Computed values

| Compound | Symmetry | lab value | Theory | Result |
|---|---|---|---|---|
| rhombohedral CsLiTl₂Cl₈ | R32 | - | r2SCAN+rVV10 shifted to the HSE06 gap | long-wavelength refractive index 1.84; optical permittivity ε_opt 3.40; 589 nm refractive index 1.91; Δn (long-wavelength limit) 0.058; birefringence (λ = 589 nm) 0.073; reciprocal dispersive power 17 |
| rhombohedral In₂O₃ (indium sesquioxide) | R3̄ | In2O3 (Ia-3): electronic permittivity 4.5; In2O3 (cubic, Ia-3): refractive index 2.093 (at 589 nm) | r2SCAN shifted to the HSE06 gap | long-wavelength refractive index 1.98; optical permittivity ε_opt 3.93; 589 nm refractive index 2.05; Δn (long-wavelength limit) 0.068; birefringence (λ = 589 nm) 0.074; direct optical absorption onset E_onset at 1 μm⁻¹ 3.17 eV |
| Rb2KSn2Cl7 | C2/m | - | r2SCAN+rVV10 shifted to the HSE06 gap | long-wavelength refractive index 1.83; optical permittivity ε_opt 3.35; 589 nm refractive index 1.91; Δn (long-wavelength limit) 0.075; birefringence (λ = 589 nm) 0.095; reciprocal dispersive power 13 |
| cubic Ra₂MnNpO₆ | Fm3̄m | - | r2SCAN+U shifted to the HSE06 gap | long-wavelength refractive index 2.31; optical permittivity ε_opt 5.34; 589 nm refractive index 2.51; direct optical absorption onset E_onset at 1 μm⁻¹ 2.71 eV; computed excess of the optical onset over the energy gap 0.08 eV; direct optical absorption onset E_onset at 10 μm⁻¹ 2.94 eV |
| cubic Na₃Co(CO₃)₂Cl | Fd3̄ | - | r2SCAN+U shifted to the HSE06 gap | long-wavelength refractive index 1.59; optical permittivity ε_opt 2.52; 589 nm refractive index 1.61; reciprocal dispersive power 50; direct optical absorption onset E_onset at 1 μm⁻¹ 5.42 eV; computed excess of the optical onset over the energy gap 0.96 eV |
| orthorhombic Cs₂LiCuH₄ | Fddd | - | r2SCAN shifted to the HSE06 gap | long-wavelength refractive index 1.87; optical permittivity ε_opt 3.48; 589 nm refractive index 1.96; Δn (long-wavelength limit) 0.043; birefringence (λ = 589 nm) 0.073; reciprocal dispersive power 12 |
| C2H8Li2N10O3 | P-1 | - | r2SCAN+rVV10 shifted to the HSE06 gap | long-wavelength refractive index 1.66; optical permittivity ε_opt 2.74; 589 nm refractive index 1.68; Δn (long-wavelength limit) 0.190; birefringence (λ = 589 nm) 0.202; reciprocal dispersive power 40 |
| PbS2 | Pnnm | - | r2SCAN+rVV10 shifted to the HSE06 gap | long-wavelength refractive index 2.95; optical permittivity ε_opt 8.69; 589 nm refractive index 2.92; Δn (long-wavelength limit) 0.582; birefringence (λ = 589 nm) 0.466; direct optical absorption onset E_onset at 1 μm⁻¹ 1.62 eV |
| monoclinic K₂PaNpN₄ | P2/m | - | r2SCAN shifted to the HSE06 gap | long-wavelength refractive index 2.38; optical permittivity ε_opt 5.68; 589 nm refractive index 2.59; Δn (long-wavelength limit) 0.552; birefringence (λ = 589 nm) 0.663; direct optical absorption onset E_onset at 1 μm⁻¹ 2.47 eV |
| BaV2F12 | C2 | - | r2SCAN+rVV10 shifted to the HSE06 gap | long-wavelength refractive index 1.70; optical permittivity ε_opt 2.88; 589 nm refractive index 1.73; Δn (long-wavelength limit) 0.017; birefringence (λ = 589 nm) 0.020; reciprocal dispersive power 27 |
| monoclinic Ca₅Sn₂N₆ | C2/m | - | r2SCAN shifted to the HSE06 gap | long-wavelength refractive index 2.33; optical permittivity ε_opt 5.44; 589 nm refractive index 2.51; Δn (long-wavelength limit) 0.124; birefringence (λ = 589 nm) 0.156; direct optical absorption onset E_onset at 1 μm⁻¹ 2.50 eV |
| orthorhombic PbBi₂Nb₂O₉ (lead bismuth niobate) | Cmc2₁ | - | r2SCAN shifted to the HSE06 gap | long-wavelength refractive index 2.34; optical permittivity ε_opt 5.49; 589 nm refractive index 2.43; Δn (long-wavelength limit) 0.033; birefringence (λ = 589 nm) 0.038; reciprocal dispersive power 22 |
| BaSrPdO3 | C2/m | - | r2SCAN shifted to the HSE06 gap | long-wavelength refractive index 2.19; optical permittivity ε_opt 4.78; 589 nm refractive index 2.29; Δn (long-wavelength limit) 0.215; birefringence (λ = 589 nm) 0.278; direct optical absorption onset E_onset at 1 μm⁻¹ 3.35 eV |
| monoclinic La₂N₂S | C2/c | - | r2SCAN shifted to the HSE06 gap | long-wavelength refractive index 2.82; optical permittivity ε_opt 7.94; 589 nm refractive index 3.13; Δn (long-wavelength limit) 0.145; birefringence (λ = 589 nm) 0.226; direct optical absorption onset E_onset at 1 μm⁻¹ 1.45 eV |
| monoclinic Bi₄B₆O₁₅ | C2/c | - | r2SCAN shifted to the HSE06 gap | long-wavelength refractive index 2.12; optical permittivity ε_opt 4.48; 589 nm refractive index 2.17; Δn (long-wavelength limit) 0.015; birefringence (λ = 589 nm) 0.018; reciprocal dispersive power 30 |
| orthorhombic LaInO₃ (lanthanum indium oxide) | Imma | - | r2SCAN shifted to the HSE06 gap | long-wavelength refractive index 2.05; optical permittivity ε_opt 4.19; 589 nm refractive index 2.09; Δn (long-wavelength limit) 0.070; birefringence (λ = 589 nm) 0.074; reciprocal dispersive power 34 |